Calculated properties

Compound, Case, Functional, Remark, Initial-state contribution to the Zn 1s binding energy shift from the average over Zn atoms in the defect-free film [eV]
"amorphous mixed oxide of indium, gallium and zinc in the atomic proportions 3:1:1", "Zn atom (neighbours O at 1.95, 1.97, 2.03 and 2.07 Å; nearest metal In at 3.10 Å), pristine structure from quench run 5", DFT (r2SCAN), not checked against measurements; a learned potential made the glass, 0.13